According to r²SCAN, Ge on Y's site next to Zr on Y's site in cubic Y2O3 (Ia-3) (charge -2, on the Y site with 6 O at 2.25 to 2.33 Å and the Y site with 6 O at 2.28 Å) (remark: such values missed their lab check, which had only other elements) has an initial-state E_B(defective) − E_B(pristine) for Y 3d, averaged over 2 atoms 2.9 Å from the defect center of -0.27 eV, an Y 3d XPS binding energy shift from the pristine host (initial-state approximation, one atom 3.2 Å away from the defect center) of -0.62 eV, an Y 3d XPS binding energy shift from the pristine host (initial-state approximation, one atom 3.9 Å away from the defect center) of -0.61 eV, an Y 3d XPS binding energy shift from the pristine host (initial-state approximation, one atom 4.4 Å away from the defect center) of -0.81 eV, an Y 3d XPS binding energy shift from the pristine host (initial-state approximation, one atom 4.8 Å away from the defect center) of -0.60 eV and an Y 3d XPS binding energy shift from the pristine host (initial-state approximation, one atom 5.4 Å away from the defect center) of -0.62 eV.